[PBEsol ΔSCF on r²SCAN+rVV10 geometries] OH-terminated α-cristobalite SiO2(101) bearing 4.9 single Si–OH groups per square nanometer, C atom (in C4H10AlO3; bonded to 2 H, C and Al) of the adsorbed product of the step O-AlEt2* + O3 → O-AlEt(OOOEt)* (earlier: AlEt3 monomer binds at O-H and loses Et as C2H6), surface concentration Γ = 0.61 nm⁻² (remark: not checked against measurements; the product may have lower forms): carbon 1s core-electron binding energy shift (ΔCEBE) from C bonded to 2 H, C and Al in an isolated Al(C₂H₅)₃ molecule = -0.41 eV
[HSE06 ΔSCF on r²SCAN+rVV10 geometries] fluorinated monoclinic HfO2(001), with 7.6 bridging F per nm², C atom (bonded to 3 H and C; C-C 1.53 Å) of intact adsorbed ZnEt2, coverage 0.95 per nm² (remark: not checked against measurements; one of several forms of this termination; the surface is metastable, as it has a lower form): ΔBE(C 1s) relative to the C bonded to 3 H and C in gaseous diethylzinc = -0.27 eV